First-principles data

CoNi₂Cu [P4/mmm], Mn at the Cu position, 1 in 8; DFT (PBEsol); substitution energy E_sub -0.12 eV
Mg3MnN3 [Cmcm], O substituting for N (6-fold site), 1 in 12; r²SCAN+rVV10; substitution energy E_sub -2.50 eV
Sc₅Si₂Te [Fmmm], P at the Te position, 1 in 4; r²SCAN+SOC (remark: doubtful: it includes the strain energy of another functional's geometry); substitution energy E_sub -0.27 eV
Ca₅SbP₂ [Fmmm], C at the P position, 1 in 8; r²SCAN+SOC (remark: doubtful: it includes the strain energy of another functional's geometry); substitution energy E_sub 4.25 eV